According to GGA-PBEsol, neutral interstitial Li (Li_i) in rhombohedral Cs3Na3As2 (R-3m, no. 166) (relative to the pure elements, supercell of 32 atoms) has an E_f of 0.12 eV. According to r²SCAN, the (100) surface of GdTe2 (P4/nmm) (8.8 Å film) (remark: doubtful: it includes the strain energy of another functional's geometry) has a surface energy per unit area of 0.41 J m⁻². According to r²SCAN, monoclinic Ge2C3 (Cm, no. 8) has a mean Ge–neighbor distance (3 nearest neighbors) of 1.974 Å. At the r²SCAN level, tetragonal GdCr2Si2 (I4/mmm, no. 139) shows a net magnetic moment μ of 2.70 μ_B/atom. According to r²SCAN, Ag substituting for Pt (next to 8 Ni and 4 Pt) in Fe3Pt2Pd2Ni3 (P4mm) (25% Ag) has an average DOS within approximately ±0.4 eV of the Fermi level of 0.812 states/eV per atom, a spin polarization near the Fermi level of -63.80 %, a net spin magnetization integrated over the cell of 24.99 μ_B and a maximum site-projected spin moment of 3.193 μ_B. At the r²SCAN+D4 level, a 2D sheet of trigonal Mg2Al2Se3Te2 (P-3m1, no. 164) (1 monolayer) shows a calculated min. direct gap of 2.822 eV. At the r²SCAN+rVV10 level, the monoclinic Pd4AgO8(110) surface (C2/m, no. 12) (5.2 Å thick layer) (remark: doubtful: it includes the strain energy of another functional's geometry) shows a surface energy per unit area of 1.24 J m⁻². At the HISS level, the hexagonal Zr2TiN(11-20) surface (P63/mmc, no. 194) (4.8 Å thick layer) (remark: doubtful: it includes the strain energy of another functional's geometry) shows a surface energy per unit area of 2.19 J m⁻². At the GGA-PBEsol level, Zr substituting for Mg in AlB2-type MgB2 (P6/mmm) (1 in 24) shows an average DOS within approximately ±0.4 eV of the Fermi level of 0.216 states/eV per atom. According to HSE12, a sheet of Sn2PtS5Se has a calculated maximum bandgap in the neighbourhood of the Fermi energy of 2.812 eV and a calculated energy of the lowest unoccupied state relative to the highest occupied state of 2.812 eV. According to r²SCAN, a 2D sheet of SrThBr6 has an E_vac − E_VBM of 6.95 eV. According to r²SCAN+rVV10, As incorporated on the S sublattice (As_S) (site 4 of 4) in orthorhombic V2TaMoS8 (Pmm2, no. 25) (1/16 substitution) has an average DOS within approximately ±0.4 eV of the Fermi level of 0.345 states/eV per atom, a spin polarization near the Fermi level of 10.62 %, a net spin magnetization integrated over the cell of 2.92 μ_B and a maximum site-projected spin moment of 1.112 μ_B.